## hexagonal OY3 (space group P6322, no. 182), neutral O vacancy, 24-atom cell
DFT-r2SCAN results
density of states within about 0.4 eV of the Fermi level: 1.134 states/eV per atom

## gamma-O2Te, (100) slab, 6.4 Å film
r2SCAN+D4 results
calculated band gap: 2.9 eV
lab value: bulk O2Te (amorphous): optical gap 3.44 eV

## CaO3, (010)-oriented film, about 9 Å thick
DFT-HSE06 results
calculated band gap: 4.8 eV

## monoclinic ordered AlP0.6As0.4 (space group C2, no. 5)
evGW0@r2SCAN results
calculated widest gap near the Fermi level: 2.182 eV
calculated gap between filled and empty levels: 2.182 eV

## blue gold (AuIn2), Y atom occupying an Au lattice site, 1 in 8
DFT-PBEsol results
substitution energy: 1.4 eV

## trigonal MoP (space group P3m1, no. 156), Hf atom occupying a Mo lattice site, 1 in 18
r2SCAN+SOC results
remark: doubtful: it includes the strain energy of another functional's geometry
substitution energy: -0.7 eV

## tetragonal CaGePtSi2 (space group I4mm, no. 107), (100) slab, 6.4 Å film
DFT-HSE06 results
work function: 4.2 eV

## h-RuScSi, (10-10) slab, 11.9 Å film
r2SCAN+SOC results
density of states within about 0.2 eV of the Fermi level: 0.448 states/eV per atom

## INTh, Br atom occupying an I lattice site in a sheet, 25% Br
PBEsol+D3(BJ)+SOC results
electron affinity: 3.3 eV

## monoclinic Bi2F8Zn (space group C2/m, no. 12), (010) slab, 11.0 Å film
DFT-HSE06 results
remark: doubtful: the cell may not be fully relaxed
surface energy: 0.4 J/m²

## monoclinic Al3GaI4S4 (space group Cm, no. 8)
HSE06+D3(BJ) results
bulk modulus: 22 GPa

## tetragonal Ca8Y (space group I4/mmm, no. 139), (001) slab, 10.9 Å film
DFT-HSE06 results
remark: doubtful: it includes the strain energy of another functional's geometry
surface energy: 0.5 J/m²

## tetragonal CdCu2S4Si (space group I-42m, no. 121), (100) slab, 13.5 Å film
HISS results
calculated smallest direct gap: 2.499 eV
lab value: bulk CdCu2S4Si (orthorhombic, Pmn21): band gap 2.45 eV

## monoclinic Au4Cu3InSn4 (space group C2/m, no. 12), (100) slab, 6.6 Å film
rev-vdW-DF2 results
remark: doubtful
density of states within about 0.2 eV of the Fermi level: 0.354 states/eV per atom

## rhombohedral Co4Ni3Pt (space group R3m, no. 160), (11-20) slab, 3.8 Å film
DFT-r2SCAN results
largest spin moment on one atom: 2.155 μB

## tetragonal AlGa2 (space group P4/mmm, no. 123), (001) slab, 6.1 Å film
DFT (LDA) results
work function: 4.7 eV

## tetragonal Hg4S2SeTe (space group I-42m, no. 121), neutral S vacancy, 32-atom cell
DFT-PBEsol results
mean outward shift of the defect site's first shell of neighbours: 0.007 Å
largest shift of a host atom: 0.990 Å

## Cu2SnTe2S (space group Cc)
SevenNet-0 (machine-learned potential) results
volume: 26 Å³ per atom

## monoclinic Ag2AuC6Na3 (space group C2/m, no. 12)
DFT-PBEsol results
volume: 18 Å³ per atom

## monoclinic AsBiLa4Se2 (space group P2/m, no. 10), neutral interstitial Bi, 32-atom cell
DFT-HSE06 results
density of states within about 0.4 eV of the Fermi level: 0.354 states/eV per atom

## rhombohedral Cs2CuK2RbSb2 (space group R-3m, no. 166), Ba atom occupying a Rb lattice site, 1 in 4
DFT-r2SCAN results
lattice constant a: 6.213 Å
lattice constant c: 28.22 Å
mean distance from the doped site to its 14 nearest neighbours: 4.017 Å
change in volume per atom: -0.625 %

## monoclinic IrSi (space group P21/c, no. 14)
r2SCAN+rVV10 results
density of states within about 0.2 eV of the Fermi level: 0.090 states/eV per atom

## CGaTa2 MAX phase, Pd atom occupying a Ta lattice site, 1 in 16
DFT-r2SCAN results
substitution energy: 2.1 eV

## Rb3NbSeSTe2 (space group Cm)
DFT (LDA) results
volume: 35 Å³ per atom

## Ga6PAs5 (space group P-4m2), neutral Ga vacancy (site 2 of 3), 24-atom cell, from the pure elements
DFT-r2SCAN results
formation energy: 3.8 eV

## TaCoNiSi3 (space group R3m)
DFT (LDA) results
density of states within about 0.4 eV of the Fermi level: 0.261 states/eV per atom

## cubic Lu2O7Sn2 (space group Fd-3m, no. 227), Y atom occupying a Lu lattice site, 1 in 8
DFT-PBEsol results
substitution energy: -0.4 eV

## tetragonal Fe2MoPt3 (space group P4/mmm, no. 123)
MS-B86bl results
remark: doubtful: it includes the strain energy of another functional's geometry
formation energy: -0.3 eV per atom

## AgRh3Ni5 (space group Fmm2)
MS-B86bl results
calculated band gap: 0.0 eV

## tetragonal InMg2Pt2Zn (space group P-4m2, no. 115)
SevenNet-l3i5 (machine-learned potential) results
volume: 20 Å³ per atom

## PbFCl-type ClEuO (space group P4/nmm, no. 129), F atom occupying an O lattice site, 1 in 8
DFT-r2SCAN results
density of states within about 0.4 eV of the Fermi level: 0.560 states/eV per atom
spin polarisation near the Fermi level: 100 %
net spin moment of the cell: 49 μB
largest spin moment on one atom: 6.146 μB

## ScAg8 (space group I4/mmm), neutral Ag vacancy (next to 11 Ag and 1 Sc), 27-atom cell, Ag-rich
DFT-HSE06 results
remark: doubtful: it includes the strain energy of another functional's geometry
formation energy: 0.7 eV